Computed values

Zr5Li in P4/mmm, #123 | PBEsol | out-of-plane (c-axis) ρλ product 23.93 10⁻¹⁶ Ω m² | Hill-averaged Poisson ratio 0.279 | vL (polycrystal) 4.086 km s⁻¹ | vt (polycrystal) 2.262 km s⁻¹ | Debye temperature derived from elastic moduli 270.0 K